Task: estimate the optB86b-vdW result for GeSi$_9$C$_2$ [P3m1] ((0001)-plane biaxial strain: +2.25%).
Answer: calculated E$_{gap}$ 0.0 eV

Q: What does PET-MAD-S 1.6 (machine-learned potential) give for In$_4$BP$_3$Sb$_2$ [R3m]?
A: The elastic stiffness coefficient c$_{11}$ is 58.02 GPa, the elastic stiffness coefficient c$_{12}$ is 60.00 GPa, the elastic stiffness coefficient c$_{13}$ is 40.24 GPa, the elastic stiffness coefficient c$_{33}$ is 128.6 GPa and the elastic stiffness coefficient c$_{44}$ is 23.93 GPa.

Task: estimate the MACE-MPA-0 (machine-learned potential) result for AlIn$_2$GaO$_6$ [P-6m2] (remark: without LO-TO splitting).
Answer: maximum zone-center phonon frequency (no LO-TO splitting) 685 1/cm

Q: What does GGA-PBEsol give for VSi [Cmmm]?
A: The density of states N(E) averaged over approximately E$_F$ ± 0.2 eV is 0.718 states/eV per atom and the average Fermi velocity is 4.477 10⁵ m/s.